1. AcTeCl (space group Pnma, no. 62): r²SCAN+rVV10 mean energy of the filled tellurium 5p states measured from the valence band edge -1.37 eV, electron occupation of the 3p subshell per chlorine atom 5.3, mean energy of the filled chlorine 3p states measured from the valence band edge -4.33 eV
2. GaGeS (space group R-3m, no. 166): r²SCAN+rVV10 mean energy of the filled germanium 4p states measured from the valence band edge -3.67 eV, electron occupation of the 3p subshell per sulfur atom 4.5, mean energy of the filled sulfur 3p states measured from the valence band edge -4.23 eV
3. Cs2La4Cu4S9 (space group C2/m, no. 12): r²SCAN+rVV10 mean energy of the filled copper 3d states measured from the valence band edge -1.87 eV, electron occupation of the 3p subshell per sulfur atom 4.8, mean energy of the filled sulfur 3p states measured from the valence band edge -2.95 eV
4. Cs3Ge2Cl7 (space group I4/mmm): r²SCAN+rVV10 mean energy of the filled chlorine 3p states measured from the valence band edge -3.61 eV
5. NaBa2AcTe4 (space group P2/m, no. 10): r²SCAN+rVV10 mean energy of the filled tellurium 5s states measured from the valence band edge -9.58 eV, electron occupation of the 5p subshell per tellurium atom 5.1, mean energy of the filled tellurium 5p states measured from the valence band edge -1.23 eV
6. CuAlTeSe (space group Cc): r2SCAN meta-GGA mean energy of the filled tellurium 5p states measured from the valence band edge -3.19 eV, electron occupation of the 4p subshell per selenium atom 4.7, mean energy of the filled selenium 4p states measured from the valence band edge -3.99 eV
7. K2UCl6 (space group P-1, no. 2): r²SCAN+U mean energy of the filled chlorine 3p states measured from the valence band edge -2.37 eV
8. RbBe2UCl8 (space group R-3): r²SCAN+U mean energy of the filled chlorine 3p states measured from the valence band edge -3.73 eV
9. La6CoSn2S14 (space group P3, no. 143): r2SCAN meta-GGA mean energy of the filled tin 5s states measured from the valence band edge -8.50 eV, electron occupation of the 5p subshell per tin atom 2.0, electron occupation of the 3p subshell per sulfur atom 4.7, mean energy of the filled sulfur 3p states measured from the valence band edge -2.13 eV
10. Rb2Yb2SbAs (space group P4mm, no. 99): r²SCAN+rVV10 mean energy of the filled antimony 5s states measured from the valence band edge -9.30 eV, electron occupation of the 5p subshell per antimony atom 4.1, mean energy of the filled antimony 5p states measured from the valence band edge -2.37 eV, electron occupation of the 4s subshell per arsenic atom 1.5, mean energy of the filled arsenic 4s states measured from the valence band edge -10.66 eV, electron occupation of the 4p subshell per arsenic atom 4.1
11. ZnSn2Se4 (space group C2, no. 5): r²SCAN+rVV10 mean energy of the filled selenium 4p states measured from the valence band edge -3.14 eV
12. Li3Np2TiS6 (space group C2/m, no. 12): r2SCAN meta-GGA mean energy of the filled sulfur 3p states measured from the valence band edge -3.47 eV